DFT results

Task: estimate the DFT (r2SCAN) result for Li4SrCaSi2O8 (space group Pbcm).
Answer: rms displacement at 298 K (Ca, a) 0.079 Å, rms displacement at 298 K (Ca, b) 0.083 Å, rms displacement at 298 K (Ca, c) 0.075 Å, rms displacement at 298 K (Si, a) 0.061 Å, rms displacement at 298 K (Si, b) 0.062 Å and rms displacement at 298 K (Si, c) 0.063 Å

Q: What does DFT (r2SCAN) give for ordered Hf0.5Zr0.5O2 (space group Cmmm)?
A: The thermal pressure at 300 K (a) is 1.7 MPa/K, the thermal pressure at 300 K (b) is 1.9 MPa/K and the thermal pressure at 300 K (c) is 3.2 MPa/K.